Within HSE06 hybrid DFT, InAl2N3 (No. 44) is found to have an enthalpy of formation of -0.9 eV per atom.
Sn2BiSbSe2S3 (No. 8) was studied in PET-OMAD-S+D3(BJ) (machine-learned potential), where its enthalpy of formation equals -0.4 eV per atom.
Within DFT-LDA, Li4SSe (P4/mmm) (remark: doubtful: it includes the strain energy of another functional's geometry) is found to have an enthalpy of formation of -1.4 eV per atom.
Within PET-MAD-S 1.6 (machine-learned potential), BeCd3Te4 (P-43m) is found to have an enthalpy of formation of -0.5 eV per atom.
ZrSe5 (Cmcm) was studied in PET-OMAD-S+D3(BJ) (machine-learned potential), where its enthalpy of formation equals -0.7 eV per atom.
Ti3Mo2Zn (P4/mmm) was studied in PET-OMat-S (machine-learned potential), where its enthalpy of formation equals -0.1 eV per atom.
Cr4FeIr4 (Imm2) was studied in MACE-MPA-0 (machine-learned potential), where its enthalpy of formation equals -0.1 eV per atom.
monoclinic Ba2BiSbO6 was studied in MACE-MPA-0 (machine-learned potential), where its enthalpy of formation equals -2.2 eV per atom.